Computed values

1. clean Cu(111) surface, surface Cu atom (bonded to H and 9 Cu; level with the adsorbate-free surface's top heavy atom; one of 6 alike) beside reacted SnH4 (split into H2Sn (on Cu) and 2 × H (on Cu)), coverage = 1.14/nm2: r2SCAN+rVV10 (remark: other products may be lower) Cu–H bond length 1.73 Å, minimum Cu–Cu bond length 2.51 Å, longest Cu–Cu bond length 2.55 Å